Computed values

| Crystal | Symmetry | Functional | Volume per atom [A^3/atom] |
|---|---|---|---|
| CaRhNiPb2 | I-4m2 | HSE | 22.3 |